DFT results

ordered Ta0.5Nb0.5Ru(110) surface (P4/mmm) (slab thickness = 6.5 Å) was studied in PBE, where its average nearest-neighbor distance ⟨d_NN⟩ equals 2.666 Å, its slab thickness between the outermost nuclei equals 4.481 Å and its smallest interatomic separation equals 2.618 Å.

Within PBE, MgTiAgTl(110) surface (F-43m) (slab thickness = 7.2 Å) is found to have an average nearest-neighbor distance ⟨d_NN⟩ of 2.853 Å, a slab thickness between the outermost nuclei of 5.747 Å and a smallest interatomic separation of 2.767 Å.